DFT results

Q: What does PBEsol on rescaled r2SCAN geometries give for interstitial Ar in Ir (Fm-3m) (under 1 bar of Ar, if no compound forms) (remark: not checked against measurements; the small cell strains the interstitial, raising its energy)?
A: The log₁₀ c<sub>eq</sub> (dissolved Ar atoms per host atom, T = 100 °C) is -217.1, the log₁₀ c<sub>eq</sub> (dissolved Ar atoms per host atom, T = 400 °C) is -123.5 and the log₁₀ c<sub>eq</sub> (dissolved Ar atoms per host atom, T = 800 °C) is -80.2.